First-principles data

Task: estimate the rev-vdW-DF2 result for the Sn_Ni defect at a site 4.0 Å under the (111) surface of ferromagnetically ordered Ni.
Answer: Δz of Sn from the topmost clean-surface atoms (positive outward) -3.95 angstrom, distance of Sn from the ideal lattice position 0.06 angstrom, nearest-neighbor Sn–Ni distance 2.52 angstrom, Bader charge of the tin atom 0.59 e, change in the slab's magnetic moment -2.6 μB and greatest distance moved by a host atom 0.16 angstrom

Task: estimate the rev-vdW-DF2 result for Sn filling a single Rh vacancy 0.8 Å beneath the MnP-type RhSi(011) surface with Si termination (indexed with b < a < c, Sn off-site after relaxation).
Answer: Δz of Sn from the topmost clean-surface atoms (positive outward) 0.97 angstrom, distance of Sn from the ideal lattice position 1.81 angstrom, nearest-neighbor Sn–Rh distance 2.77 angstrom, nearest-neighbor Sn–Si distance 2.81 angstrom, Bader charge of the tin atom 0.45 e and greatest distance moved by a host atom 0.31 angstrom

Q: What does rev-vdW-DF2 give for Sn_Ni in NiSi(111) (Ni/Si-terminated, site depth 0.5 Å) (axes chosen so that b < a < c) (remark: a host atom moved far off its site)?
A: The Δz of Sn from the topmost clean-surface atoms (positive outward) is -0.09 angstrom, the distance of Sn from the ideal lattice position is 0.56 angstrom, the nearest-neighbor Sn–Ni distance is 2.61 angstrom, the nearest-neighbor Sn–Si distance is 2.75 angstrom, the Bader charge of the tin atom is 0.36 e and the greatest distance moved by a host atom is 1.36 angstrom.

Task: estimate the rev-vdW-DF2 result for one Sn-for-Al substitution 1.1 Å deep in Al3Ta(110) with Al termination.
Answer: Δz of Sn from the topmost clean-surface atoms (positive outward) -0.78 angstrom, distance of Sn from the ideal lattice position 0.27 angstrom, nearest-neighbor Sn–Ta distance 2.77 angstrom, nearest-neighbor Sn–Al distance 2.78 angstrom, Bader charge of the tin atom -0.95 e and greatest distance moved by a host atom 0.13 angstrom

Task: estimate the rev-vdW-DF2 result for Sn in place of one Si atom in the top plane of the Si-terminated NiSi2(111) surface.
Answer: Δz of Sn from the topmost clean-surface atoms (positive outward) 0.64 angstrom, distance of Sn from the ideal lattice position 0.64 angstrom, nearest-neighbor Sn–Ni distance 2.65 angstrom, nearest-neighbor Sn–Si distance 3.01 angstrom, Bader charge of the tin atom 0.46 e and greatest distance moved by a host atom 0.05 angstrom

Task: estimate the rev-vdW-DF2 result for Sn substituting for one Ni atom at a depth of 2.1 Å in Al/Ni-terminated NiAl(110) (remark: metastable, as a structure with a displaced host atom lies over 1 eV lower).
Answer: Δz of Sn from the topmost clean-surface atoms (positive outward) -1.83 angstrom, distance of Sn from the ideal lattice position 0.31 angstrom, nearest-neighbor Sn–Ni distance 2.63 angstrom, nearest-neighbor Sn–Al distance 2.66 angstrom, Bader charge of the tin atom -0.81 e and greatest distance moved by a host atom 0.53 angstrom

Task: estimate the rev-vdW-DF2 result for stepped Ru(10-15) with one Ru atom at a depth of 3.9 Å replaced by Sn.
Answer: Δz of Sn from the topmost clean-surface atoms (positive outward) -3.82 angstrom, distance of Sn from the ideal lattice position 0.06 angstrom, nearest-neighbor Sn–Ru distance 2.70 angstrom, Bader charge of the tin atom 0.60 e and greatest distance moved by a host atom 0.16 angstrom